An ordered monolayer of the thiol C11H24S (R-SH → RS* + H*, R = undecyl, H* on a surface anion) on pristine (110) surface of rutile TiO₂ (5.23 molecules/nm², 2 per cell) was studied in BEEF-vdW on rev-vdW-DF2 geometries (remark: this kind of calculation missed its lab check; sensitive to the slab's thickness; such changes were mostly too negative; not every molecule is bonded to the surface; protons moved, so the layer isn't quite the equation's product), where its change in work function on coating (the step in the vacuum level, with no band bending) equals -0.91 eV.